DFT results

We ran r2SCAN+rVV10 with HSE06 band edges on the LiNbO$_{3}$ (11$\bar{2}$0) (lithium niobate structure)/Sc (0001) interface and found that its n-type barrier height is 0.61 eV.
We ran HSE06 + SOC on the junction between In$_{0.625}$Al$_{0.0625}$Ga$_{0.3125}$P and AlAs (substrate: GaAs(001)) and found that its conduction band offset (second layer relative to the first layer) is 0.045 eV, its valence band offset (first layer relative to the second layer) is 0.089 eV, its theoretical bandgap of the first layer is 1.837 eV and its theoretical bandgap of the second layer is 1.971 eV.
When the junction between KNbO$_{3}$ and YScO$_{3}$ (substrate: PrScO$_{3}$(001)) is calculated with a dielectric-dependent hybrid + SOC (remark: this method failed a lab check: barrier for electrons), the conduction band offset (second layer relative to the first layer) is 3.288 eV.
As measured, the interface of InSb with CdTe has a valence band offset of 0.87 eV (InSb's edge is the higher). When cubic InSb (110) deposited on cubic CdTe (110) is calculated with r2SCAN+rVV10, the valence band offset (film relative to the substrate) is 0.65 eV.